Calculated properties

Formula & Symmetry & Case & Method & Remark & A(¹¹⁵In) principal value (smallest in magnitude) [MHz] & Indium-115 hyperfine tensor eigenvalue with the second-largest absolute value [MHz] & Largest-magnitude principal value of the ¹¹⁵In hyperfine tensor [MHz] \\
\hline
bixbyite indium sesquioxide & Ia$\bar{3}$, #206 & beryllium atom occupying an indium lattice site, charge +1, spin 1, on the In site with 6 O at a mean 2.19 Å, about C1 symmetry, nucleus: In with 6 O at 2.12 to 2.27 Å, 2.23 Å from the atom with the most spin & hybrid DFT (HSE06) & a lower, rearranged state exists; the isotropic part lacks core polarization & -35.2 & -36.3 & -39.5 \\